- Cs4MnSe4 (Ccce, orthorhombic): r²SCAN+rVV10 shortest Mn–Se distance 2.34 Å, shortest Cs–Se distance 3.58 Å
- La9B3C6Br5 (Pmmn, orthorhombic): DFT (r2SCAN) Fermi-level DOS projected onto La 5d orbitals (per eV per La atom) 0.62, Fermi-level DOS projected onto La 4f orbitals (per eV per La atom) 0.12, Fermi-level DOS projected onto B 2p orbitals (per eV per B atom) 0.22, Fermi-level DOS projected onto C 2p orbitals (per eV per C atom) 0.12, Fermi-level DOS projected onto Br 4p orbitals (per eV per Br atom) 0.023
- CsLiPuO3 (P2_1/m, monoclinic): DFT (r2SCAN) hole effective density of states (Nv) at 300 K 2.3e+20 cm^-3, ΔE to next VB (same spin) 0.21 eV, absolute energy difference between the majority- and minority-spin VBMs 2.06 eV
- LiB2N2H11 (P2_1/c, monoclinic): r²SCAN+rVV10 shifted to the HSE06 gap refractive index along the c axis at 589 nm 1.57, refractive index along the b axis at 589 nm 1.59, refractive index at 589 nm normal to the bc plane 1.61
- Cd2Fe(PO4)2 (P-1): r²SCAN+U electron band mass 0.47 mₑ
- C4H4Ag2O4S (P2_1/c, monoclinic): r²SCAN+rVV10 hole eff. mass (7° from ab-plane normal) 1.4 mₑ, b-axis hole mass m_h,b 5.8 mₑ, hole effective mass at 7 degrees from the crystallographic a direction 6.5 mₑ
- V2Ni9Si (P4/mmm): DFT (r2SCAN) heat of formation -0.26 eV per atom
- ordered SrCu2Sn0.5Ge1.5 (P-4m2, tetragonal), Mössbauer hyperfine parameters of 119Sn: DFT (r2SCAN) isomer shift at Sn nuclei (CaSnO3 or SnO2 standard) 1.99 mm/s, Sn quadrupole splitting 1.52 mm/s, EFG tensor eigenvalue V_zz for Sn -18.4 ×10²¹ V/m², quadrupole asymmetry parameter for tin 0.00
- Ti8VBi2 (C2/m, monoclinic): DFT (r2SCAN) average Bader volume of Ti 15.1 Å³, average Bader volume of V 18.4 Å³, average Bader volume of Bi 31.4 Å³
- Y6Fe2Bi (Immm, orthorhombic): DFT (r2SCAN) magnetic moment 0.21 μ_B/atom
- LaCoIrGe2 (I-4m2, tetragonal): DFT (r2SCAN) average Bader volume of La 20.9 Å³, average Bader volume of Co 13.8 Å³, average Bader volume of Ir 21.8 Å³, average Bader volume of Ge 17.4 Å³
- Nb8O3(PO4)(P2O7)7 (P1, triclinic): DFT (r2SCAN) electron density-of-states effective mass 5.1 mₑ, electron effective density of states (Nc) at 300 K 2.9e+20 cm^-3, separation between the lowest conduction band and the next one of the same spin 0.00 eV, spin splitting between the conduction band edges 0.04 eV, effective hole mass 7.6 mₑ, m_dh* 4.3 mₑ
- (H3O)Cr(H5O2)F5·2H2O (Pc): r²SCAN+U+rVV10 magnetic moment 0.00 μ_B/atom
- HfZr2N3 (Immm, orthorhombic): DFT (r2SCAN) C11 473 GPa, C12 120 GPa, C13 212 GPa, C22 575 GPa, C23 121 GPa, C33 467 GPa
- C7H16N2O4 (P21): r²SCAN+rVV10 electron mass parallel to the b-axis 2.6 mₑ, electron effective mass at 4° from the normal to the bc plane 8.0 mₑ, electron effective mass along a direction 4° from [001] 20 mₑ
- TaGa (Cmcm): DFT (r2SCAN) DOS at E_F with SOC 0.20 per eV per atom
- Sc3Pd2Au3 (P-62m): DFT (r2SCAN) hyperbolic bandwidth 0.00 eV, interband ε_2 averaged over 800–2500 nm 39
- Sr2Ca6Mn8O23 (Pmm2, orthorhombic): r²SCAN+U g(E_F) 0.070 per eV per atom
- Cu2CrTe4 (P-42m, tetragonal): r²SCAN+rVV10 mean atomic volume 26.4 Å^3/atom
- CsScF4 (Cmcm): r²SCAN shifted to the HSE06 gap optical absorption edge at 1 μm⁻¹ (direct transitions only) 9.08 eV, calculated onset–gap separation (E_onset − E_gap) 0.66 eV, optical absorption edge at 10 μm⁻¹ (direct transitions only) 9.22 eV, direct absorption coefficient at 589 nm 0.00 per μm, photovoltaic efficiency limit of a 0.5 μm film from direct optical transitions 0.0 %
- C10H10N4O2 (P-1, triclinic): r²SCAN+rVV10 heat of formation -0.11 eV per atom
- Ca2Zn2Sn (Cmmm, orthorhombic): DFT (r2SCAN) g(E_F) 0.38 per eV per atom
- Sc4RhTe (Pnma, orthorhombic): DFT (r2SCAN) shortest Sc–Rh distance 2.68 Å, shortest Sc–Te distance 2.98 Å
- InSnSb (P3m1, trigonal): r²SCAN+rVV10 average net Bader charge per In atom 0.32 e, average net Bader charge per Sn atom 0.16 e, average net Bader charge per Sb atom -0.49 e
- LiBaPuO5 (C2/c, monoclinic): r²SCAN+U average net Bader charge per Li atom 0.91 e, average net Bader charge per Ba atom 1.64 e, average net Bader charge per Pu atom 2.76 e, average net Bader charge per O atom -1.06 e
- AlSe (P63mc): r²SCAN+rVV10 shifted to the HSE06 gap calculated onset–gap separation (E_onset − E_gap) 1.16 eV, optical absorption edge at 10 μm⁻¹ (direct transitions only) 3.37 eV, direct absorption coefficient at 589 nm 0.00 per μm, photovoltaic efficiency limit of a 0.5 μm film from direct optical transitions 2.6 %
- ScAl2CON (R-3m, rhombohedral): DFT (r2SCAN) conduction-band effective mass parallel to the ab plane 1.3 mₑ, conduction-band effective mass along c 3.8 mₑ
- ordered PdGe0.5Si0.5 (Pmn2_1, orthorhombic): DFT (r2SCAN) absorptive part of the interband relative permittivity at 0.5 eV 51, absorptive part of the interband relative permittivity at 0.75 eV 29, absorptive part of the interband relative permittivity at 1 eV 23, absorptive part of the interband relative permittivity at 1.25 eV 18, absorptive part of the interband relative permittivity at 1.5 eV 18, absorptive part of the interband relative permittivity at 2 eV 20
- Mg4Sc3S8 (C2/m): DFT (r2SCAN) Re(ε) at 633 nm 5.2, Im(ε) at 633 nm 0.39
- LaAgAl2Si (Imm2): DFT (r2SCAN) interband ε_2 averaged over 800–2500 nm 39
- SrLa4Pd4 (I4/m, tetragonal): DFT (r2SCAN) small-sphere absorption in water over the 400–700 nm range 25 μm²/μm³, small-sphere absorption in water over the 700–1350 nm range 5.8 μm²/μm³
- Ca2Pd4Sn3Sb (P-4m2): DFT (r2SCAN) Sb quadrupolar coupling constant C_Q (absolute value) 204 MHz, Sb NQR frequency ν_NQR (highest line) 61.1 MHz